According to HSE06, a Ti dopant on a vanadium site (Ti(V)) in VAg2AsO6 (P-1, No. 2) (1 of 4 replaced) has a substitution energy of -0.1 eV.

According to SevenNet-l3i5 (machine-learned potential), Ag substituting for Pd (site 2 of 3) in Pd3Cu3In2 (Pmmm) (1 in 12) has a substitution energy of 0.9 eV.

At the r2SCAN level, a Pd dopant on an Al site (PdAl) in Fe3Al (triiron aluminide) (Fm-3m, No. 225) (1 of 8 replaced) (remark: doubtful) shows a substitution energy of 0.8 eV.

At the MS1 level, a W dopant on a Sc site (WSc) in AlPd5Sc2 (Pbam, No. 55) (1 of 8 replaced) (remark: doubtful: it includes the strain energy of another functional's geometry) shows a substitution energy of 4.4 eV.

At the PBEsol level, Ag substituting for Cu in AuCu3 (P63/mmc) (1 in 18) shows a substitution energy of 0.3 eV.

At the HSE06 level, Cd substituting for Hg (site 2 of 4) in Hg4BiS2Cl5 (P21) (1 in 8) (remark: doubtful: it includes the strain energy of another functional's geometry) shows a substitution energy of -1.0 eV.

According to r2SCAN+D3(BJ), an O dopant on a F site (OF) (site 4 of 6) in Bi2BaF12 (P-1, No. 2) (1 of 24 replaced) (remark: doubtful) has a substitution energy of 3.3 eV.

According to LDA, Au substituting for Cd in Ag2CdGeS4 (Pna21) (1 in 4) (remark: doubtful: it includes the strain energy of another functional's geometry) has a substitution energy of 1.8 eV.

At the r2SCAN+rVV10 level, a Mn dopant on a Pd site (MnPd) in Ni6PdPt (P4/mmm, No. 123) (1 of 4 replaced) (remark: doubtful: it includes the strain energy of another functional's geometry) shows a substitution energy of -0.9 eV.

At the MACE-MPA-0 (machine-learned potential) level, a vanadium dopant on a Ti site in Sn3TiSr (P6_3/mmc, No. 194) (1 of 6 replaced) shows a substitution energy of 0.8 eV.

At the TM level, Sc substituting for Hf in CaY2HfP4 (P2/m) (1 in 4) (remark: doubtful: it includes the strain energy of another functional's geometry) shows a substitution energy of 0.1 eV.

At the r2SCAN level, an Al dopant on a Fe site (AlFe) in L21 GaCo2Fe (1 of 8 replaced) shows a substitution energy of -0.1 eV.

According to AM05, a Ca dopant on a Mg site (CaMg) in SnMgPAs (I2_12_12_1, No. 24) (1 of 10 replaced) (remark: doubtful: it includes the strain energy of another functional's geometry) has a substitution energy of -0.5 eV.

At the r2SCAN+D3(BJ) level, a Ga dopant on a Zn site (GaZn) in SnZnRhRu (F-43m, No. 216) (1 of 8 replaced) (remark: doubtful: it includes the strain energy of another functional's geometry) shows a substitution energy of -0.4 eV.

At the r2SCAN+rVV10 level, a Na dopant on a Sr site (NaSr) in Pd4Sr2GeAs3 (C222, No. 21) (1 of 6 replaced) shows a substitution energy of 2.2 eV.

At the HSE06 level, a Si dopant on a Ge site (SiGe) in Cu3LaGe2 (P6_3/mmc, No. 194) (1 of 12 replaced) shows a substitution energy of 0.1 eV.

According to MACE-MPA-0 (machine-learned potential), Li substituting for Pd (site 2 of 3) in Mg2Pd3Sn2 (R3m) (1 in 12) has a substitution energy of 0.8 eV.

According to PBEsol, Mg substituting for Si (site 2 of 2) in coesite (SiO2) (C2/c) (1 in 8) has a substitution energy of 6.6 eV.

According to PBEsol, a Mn dopant on a Cu site (MnCu) in Cu2YCa2 (P4/mbm, No. 127) (1 of 12 replaced) has a substitution energy of 1.4 eV.

At the r2SCAN+rVV10 level, Al substituting for B in IrB (P63/mmc) (1 in 16) (remark: doubtful: it includes the strain energy of another functional's geometry) shows a substitution energy of 0.8 eV.

At the PET-OMAD-S (machine-learned potential) level, a S dopant on a P site (SP) (9-fold site) in Ni12Ca2P7 (P-6, No. 174) (1 of 14 replaced) shows a substitution energy of 0.3 eV.

At the HSE06 level, a Fe dopant on a Mo site (FeMo) in MoLa2O5 (I4/m, No. 87) (1 of 4 replaced) shows a substitution energy of 2.2 eV.

At the r2SCAN level, a Sn dopant on a Mg site (SnMg) in Pd2Mg4Ca (P4_2/mnm, No. 136) (1 of 16 replaced) shows a substitution energy of -0.6 eV.

At the SG4 level, Cu substituting for Pd (next to 8 Ag and 4 Pd) in Pd4Ag5 (C2/m) (1 in 16) (remark: doubtful: it includes the strain energy of another functional's geometry) shows a substitution energy of 0.1 eV.

At the r2SCAN+D3(BJ) level, As substituting for S in V2CS2 (R-3m) (1 in 14) shows a substitution energy of 1.3 eV.

At the r2SCAN+D3(BJ) level, Cl substituting for Se (next to 1 Sn and 2 Zr) in ZrSnS2Se2 (C2/m) (1 in 8) shows a substitution energy of -1.5 eV.

According to MACE-MPA-0+D3(BJ) (machine-learned potential), Se substituting for O in HgO (P3221) (1 in 12) has a substitution energy of 1.0 eV.

According to SevenNet-0 (machine-learned potential), an Al dopant on a W site (AlW) in delta-tungsten mononitride (1 of 18 replaced) has a substitution energy of -0.8 eV.

At the MACE-MPA-0 (machine-learned potential) level, Pb substituting for Al in Mo3Co3Al2 (R32) (1 in 8) shows a substitution energy of 2.1 eV.

At the r2SCAN+rVV10 level, an Al dopant on a Ni site (AlNi) in NiCoHfSi3 (R3m, No. 160) (1 of 4 replaced) shows a substitution energy of 1.1 eV.

According to MACE-MPA-0 (machine-learned potential), a Cd dopant on an In site (CdIn) (next to 3 As and 1 P) in GaIn4P2As3 (C2, No. 5) (1 of 12 replaced) has a substitution energy of 0.2 eV.

According to PET-OMat-S (machine-learned potential), Al substituting for Si in GeSiC3 (R-3m) (1 in 8) has a substitution energy of 0.9 eV.